* Ba4Sc3O10 (I4/mmm), (103) slab, outermost layer O, subsurface ScO and O and, on the other side, outermost layer ScO, subsurface O: r2SCAN surface energy averaged over both terminations 0.93 J m-2, mean direction-averaged surface stress (tensile positive) 0.7 N/m
* FeSi64 (P-43m), (100) slab, outermost layer Si (out of 8 Si), subsurface 8 Si, 8 Si, 8 Si, 8 Si, 8 Si and 8 Si and, on the other side, outermost layer 7 Si (out of 8 Si), subsurface FeSi8: r2SCAN surface energy averaged over both terminations 1.47 J m-2, mean direction-averaged surface stress (tensile positive) 1.3 N/m
* Ti3V2O9 (C2/c), (20-1) slab, outermost layer O, subsurface Ti, O, O, O, Ti, O, V2O, O, Ti, O, O, O, Ti, O, O and O and, on the other side, outermost layer O, subsurface TiO, O and V2O: r2SCAN+U surface energy averaged over both terminations 1.33 J m-2, position of filled surface states above the valence band edge 0.24 eV, mean direction-averaged surface stress (tensile positive) 0.7 N/m
* MgRh6As4 (P-6m2), (10-11) slab, outermost layer a half layer of Rh, subsurface Mg and, on the other side, outermost layer a half layer of Rh, subsurface As: r2SCAN surface energy averaged over both terminations 1.28 J m-2, mean direction-averaged surface stress (tensile positive) 1.1 N/m
* Zn2Ge2AsP3 (C2), (001) surface, ending in half a plane of As over Zn: r2SCAN surface energy averaged over both terminations 0.91 J m-2, unoccupied surface-state position below the conduction band edge 0.88 eV, mean direction-averaged surface stress (tensile positive) 2.6 N/m
* Ta2AlC MAX phase, (10-11) slab, outermost layer C, subsurface Al and, on the other side, outermost layer Al, subsurface Ta: r2SCAN surface energy averaged over both terminations 2.60 J m-2, mean direction-averaged surface stress (tensile positive) 1.6 N/m
* BaIrZnGa2 (P4/mmm), (100) slab, outermost layer BaGa, subsurface IrZnGa and, on the other side, outermost layer IrZnGa, subsurface BaGa: r2SCAN surface energy averaged over both terminations 0.86 J m-2, mean direction-averaged surface stress (tensile positive) 2.0 N/m
* AuSn4 (I4_1/a), (101) slab, outermost layer a half layer of Sn, subsurface Sn, Sn, Sn and Au and, on the other side, outermost layer a half layer of Sn, subsurface Sn, Sn and Au: r2SCAN surface energy averaged over both terminations 0.41 J m-2, mean direction-averaged surface stress (tensile positive) 1.4 N/m
* h-zirconium ruthenium phosphide (P-62m), (0001) slab, outermost layer Ru3P2, subsurface Zr3P and, on the other side, outermost layer Zr3P, subsurface Ru3P2: r2SCAN surface energy averaged over both terminations 2.48 J m-2, mean direction-averaged surface stress (tensile positive) 1.0 N/m
* LaCoIn5 (P4/mmm), (101) slab, outermost layer In, subsurface In and CoIn and, on the other side, outermost layer La, subsurface In: r2SCAN surface energy averaged over both terminations 0.98 J m-2, mean direction-averaged surface stress (tensile positive) 1.3 N/m
* TaNbMn2 (P4/mmm), (100) surface, ending in 2 Mn over TaNb and, on the other side, ending in TaNb over 2 Mn: r2SCAN surface energy averaged over both terminations 3.76 J m-2, mean direction-averaged surface stress (tensile positive) 2.5 N/m
* Y3Mg2RhIr2In (Amm2), (010) surface, ending in half a plane of Mg over Ir and, on the other side, ending in half a plane of Mg over YRhIn: r2SCAN surface energy averaged over both terminations 1.28 J m-2, mean direction-averaged surface stress (tensile positive) 1.3 N/m